DFT results

HSE06 predicts that a slab cut parallel to the (11-20) plane of CoNiCu3 (about 7 Å thick, with Pt for the outermost Co) (remark: doubtful) has a work function of 4.38 eV. HSE06 gives the La_Lu defect in fergusonite LuNbO4 in C2/c, No. 15 (1 in 4) (remark: doubtful: it includes the strain energy of another functional's geometry) a substitution energy of 0.29 eV. LDA predicts that the Pb_Al defect in 2H delafossite CuAlO2 (12.5% Pb) has a calculated gap between filled and empty levels of 0.000 eV. GLLB-SC gives monoclinic Sn3S4Se2 in C2/m, No. 12 a hole mass (harmonic mean over directions) of 0.630 m_e. PBEsol predicts that the (111) face of cubic Ir6Al2B in Fm-3m, No. 225 (4.5 Å film) has a work function of 5.50 eV. HSE06 gives the In_Au defect in tetragonal Ca2AuCu3Ge4 in P-4m2, No. 115 (1 in 4) a density of states within about 0.4 eV of the Fermi level of 0.312 states/eV per atom. r2SCAN+SOC predicts that the (100) face of tetragonal LaCu2P2 in P4/nmm, No. 129 (8.4 Å film) has a work function of 3.94 eV. PET-MAD-S 1.6 (machine-learned potential) gives monoclinic Sn4PbHgSe6 in C2/m, No. 12 a highest zone-centre vibration of the computed cell of 141.8 cm⁻¹ and an energy of mixing from Sn5HgSe6 and Pb5HgSe6 in the C2/m structure of 2.005 meV/atom. SevenNet-l3i5 (machine-learned potential) predicts that the Va_Sn× defect in rhombohedral MgScPd4Sn2 in R-3m, No. 166 (32-atom cell, from the pure elements) has a formation energy of 1.76 eV. PBEsol gives a slab cut parallel to the (100) plane of CaNiCN (about 9 Å thick (on the ordered crystal's own axes)) a work function of 2.98 eV. HISS predicts that SrScAs in P4/nmm has a density of states within about 0.4 eV of the Fermi level of 0.503 states/eV per atom. r²SCAN predicts that the Zn_Al defect in tetragonal Mn3Co4Al in I4/mmm, No. 139 (1 in 4) has a density of states within about 0.4 eV of the Fermi level of 0.776 states/eV per atom, a spin polarisation near the Fermi level of 40.80 %, a net spin moment of the cell of 47.67 μB and a largest spin moment on one atom of 3.153 μB.